At the DFT (LDA) level, a neutral S vacancy (V(S)) (site 2 of 8) in trigonal SnHfNb2S8 (#156) (48-atom host supercell, chemical potentials taken from the elemental phases) (remark: doubtful: it includes the strain energy of another functional's geometry) shows a formation enthalpy of 4.31 eV. At the DFT-r2SCAN level, a neutral Ta vacancy (V(Ta)) (site 2 of 2) in monoclinic HfTa2NbC4 (#10) (32-atom host supercell, chemical potentials taken from the elemental phases) (remark: doubtful: it includes the strain energy of another functional's geometry) shows a formation enthalpy of 5.15 eV.